{"formula": "diamond cubic Si", "sg": "Fd-3m", "case": "interstitial Re, charge -1, spin 1, about Td symmetry, nucleus: Si with 4 Si at 2.31 to 2.39 Å and 1 Re at 2.46 Å, 2.46 Å from the atom with the most spin, mean of 4 alike", "xc": "DD-PBE0 on HSE06 geometries", "remark": "sensitive to the k-mesh; the isotropic part lacks core polarization", "isotropic hyperfine constant a(²⁹Si) [MHz]": -5.81, "²⁹Si dipolar hyperfine coupling T (A∥ = a_iso + 2T) [MHz]": 4.26}
{"formula": "cubic Zr3Cu2Zn", "sg": "#227", "case": "r2SCAN structure", "xc": "r²SCAN + Boltzmann transport with a constant mean free path", "remark": "this method missed its lab check; the bands' parts of the mean Hall coefficient nearly cancel, so unequal scattering could change even its sign", "n_H(295 K) from the magnitude of the mean Hall coefficient [×10²² cm⁻³]": 5.27, "Hall mobility per nm of mean free path at 295 K [cm²/(V s)]": 0.645}
{"formula": "diffusion of the Sc vacancy along the coincidence interface of Al3Sc(111) with Ta-terminated WC-type TaN(0001)", "case": "matched at 1:4 surface cells, rotated by 0°, TaN strained by -1.6% and -1.6%", "xc": "RPBE", "remark": "the same calculation in r2SCAN missed its lab check; an idealized interface", "E_seg relative to the same defect in bulk Al3Sc (negative = bound) [eV]": 0.25}
{"formula": "am-InGaZnO4", "case": "O atom (bonded to 1 In, 2 Ga and 1 Zn; 3.75 Å from the defect) at an O vacancy (charge 0; the missing O was bonded to 1 In, 1 Ga and 1 Zn; nearest metals In at 1.4 Å, Ga at 1.6 Å, Zn at 2.3 Å, Zn at 2.8 Å and Zn at 3.0 Å)", "xc": "r2SCAN", "remark": "not checked against measurements; a learned potential made the glass; with the core hole its sign may differ", "initial-state O 1s binding energy relative to the average for oxygen in the defect-free film [eV]": -0.16, "initial-state O 1s core-level shift (CLS) from the same atom's binding energy in the pristine structure [eV]": 0.10}
{"formula": "amorphous 1:1:2 indium-gallium-zinc oxide", "case": "In atom (bonded to 6 O; 2.99 Å from the defect) at interstitial H (charge -1; as a hydroxyl; nearest metals Zn at 2.3 Å, Zn at 2.3 Å, Ga at 2.5 Å, Ga at 2.8 Å and In at 3.0 Å)", "xc": "r2SCAN", "remark": "such values missed their lab check, which had only other elements; a learned potential made the glass; metals trap two of the electrons, and in HSE06 such forms are almost never as stable as charge +1", "C_Q (e²qQ/h) of ¹¹⁵In [MHz]": -196, "asymmetry η_Q of the quadrupole coupling tensor": 0.78}
{"formula": "perovskite SrZrO3", "case": "(001) film at +3% biaxial strain, space group Pnma, pseudocubic axes a ≤ b, single domain at 0 K and fixed strain", "xc": "PBEsol", "remark": "not checked against measurements", "out-of-plane ε_r between E = −1 and +1 MV/cm": 33.5, "field-induced polarization perpendicular to the film at 1 MV/cm [μC/cm2]": 2.88, "volumetric energy storage density (ESD) at 1 MV/cm applied across the film thickness [J/cm³]": 1.44}
{"formula": "SiCl4 on bare tetragonal rutile GeO2(110)", "case": "coverage 0.93 per nm², intact", "xc": "r²SCAN+rVV10", "remark": "not checked against measurements; depends on the slab's thickness; at best metastable, as a reacted form is lower in r2SCAN+rVV10", "adsorption energy (negative if bound) [eV]": -0.72}
{"formula": "Pca2₁ ZrO2 with 6.25% Ti on the cation sites", "case": "(111) film at -2% biaxial strain, one quasi-random Zr30Ti2O64 cell, lowest unconstrained path found for polarization reversal in 32 formula units", "xc": "r2SCAN", "remark": "not checked against measurements", "polarization switching barrier [meV per formula unit]": 15.2}
{"formula": "fourth transition state in the aqueous cleavage of the Si-O bond of SiF3-OSiH3 (a cluster model of SiO2) by water (helped by NH3)", "case": "3 further explicit waters, etchant at 1 mol/L, associative path; at this point: 3 H transfers", "xc": "B3LYP-D4/C-PCM", "length of the Si–O bond to the leaving group [Å]": 1.807, "imaginary frequency magnitude [1/cm]": 474}
{"formula": "aqueous reaction CH3C(O)OOH + H15FOSi10 (SMILES O[Si]1(F)[SiH]2[SiH2][SiH]3[SiH2][SiH]([SiH2]2)[SiH2][SiH]1[SiH2]3) → CH3COOH + H15FO2Si10 (SMILES O[Si]1(F)O[SiH]2[SiH2][SiH]3[SiH2][SiH]([SiH2]2)[SiH2][SiH]1[SiH2]3)", "case": "undissociated molecules at 1 mol/L in pure water, no explicit solvent", "xc": "DLPNO-CCSD(T)/CBS//B3LYP-D4 plus ωB97M-V/SMD solvation", "remark": "checked against only a few measurements", "reaction Gibbs energy Δ_rG at 25 °C [kJ/mol]": -524.7}
{"formula": "h-boron nitride", "case": "vacancy on the nitrogen sublattice adjacent to interstitial hydrogen (V_N–H_i), at the measured lattice, charge +1, spin 1/2, about Cs symmetry, nucleus: H with 1 B at 1.22 Å, part of the defect, 2.07 Å from the atom with the most spin", "xc": "HSE06", "remark": "this charge is never the stable one", "A_iso(¹H) [MHz]": 163, "¹H anisotropic hyperfine constant b (A∥ = a + 2b) [MHz]": 13.5, "net unpaired spin inside the atomic Voronoi polyhedron [electrons]": 0.128, "net s-electron spin within the atom's projector augmented-wave sphere [electrons]": 0.042, "integrated p spin density inside the atomic PAW sphere [electrons]": 0.007}
{"formula": "H2O adsorbed on zinc-blende ZnS(110), with one H2S for each top Zn, a third of them split into SH and H", "case": "coverage 0.82 per nm², intact", "xc": "ωB97M-V//r²SCAN+rVV10", "remark": "not checked against measurements; the surface is metastable, as it has a lower form", "adsorption energy (negative if bound) [eV]": -0.51}
{"formula": "gadolinium-doped wurtzite Ga0.75Sc0.25N (12.5% of cation sites)", "case": "stress-free, one quasi-random Ga30Sc12Gd6N48 cell", "xc": "r²SCAN+rVV10", "remark": "this method missed its lab check", "high-frequency dielectric constant perpendicular to the c axis": 5.98, "out-of-plane optical dielectric constant (parallel to c)": 6.15}
{"formula": "the (221) twin boundary in monoclinic HfO2", "xc": "HSE06", "remark": "from thin grains and few k-points, so it can be tenths of an eV off; the two grains' band edges are offset, which narrows the gap", "calculated electronic band gap [eV]": 5.45, "highest occupied level relative to the bulk valence band maximum [eV]": -0.02, "E_LUL − E_CBM,bulk [eV]": -0.07}
{"formula": "gaseous TaO(OMe)2", "case": "name: dimethoxooxotantalum", "xc": "binary-encounter-Bethe (BEB) theory on Hartree-Fock orbitals with an ωB97M-V threshold", "remark": "not checked against measurements; Hartree-Fock's electronic state may differ from DFT's", "⟨σ_ion v⟩ for Maxwellian electrons at kT_e = 2 eV [m³/s]": 3.8e-16, "⟨σ_ion v⟩ for Maxwellian electrons at kT_e = 3 eV [m³/s]": 2.6e-15, "⟨σ_ion v⟩ for Maxwellian electrons at kT_e = 5 eV [m³/s]": 1.6e-14, "⟨σ_ion v⟩ for Maxwellian electrons at kT_e = 10 eV [m³/s]": 8.6e-14}
{"formula": "wurtzite GaN co-doped with Zn (8.33% of cation sites) and Ge (8.33% of cation sites)", "case": "stress-free, one quasi-random Ga40Zn4Ge4N48 cell", "xc": "LDA", "remark": "not checked against measurements", "static k value perpendicular to the c-axis at fixed strain": 10.06, "static k value along c at fixed strain": 11.19}